Q: What does DFT (r2SCAN) give for PbCu3S4 (space group I-42m)?
A: The ρ is 5.49 g/cm3, the energy above the convex hull of competing phases is 48 meV/atom, the cohesive energy E_c is 3.63 eV/atom and the density of states at the Fermi level is 0.48 per eV per atom.

Task: estimate the DFT (r2SCAN) result for Pd5In3 (space group Pbam).
Answer: ρ 10.88 g/cm3, energy above the convex hull of competing phases -1 meV/atom, cohesive energy E_c 4.04 eV/atom and density of states at the Fermi level 0.41 per eV per atom

Task: estimate the r²SCAN+rVV10 result for cadmium metaarsenate (CdAs2O6) (space group P-31m).
Answer: ρ 6.03 g/cm3, energy above the convex hull of competing phases -79 meV/atom and cohesive energy E_c 4.20 eV/atom

Task: estimate the r²SCAN+rVV10 result for Sm2Mo2C3 (space group C2/m).
Answer: ρ 8.11 g/cm3, energy above the convex hull of competing phases 14 meV/atom and density of states at the Fermi level 0.43 per eV per atom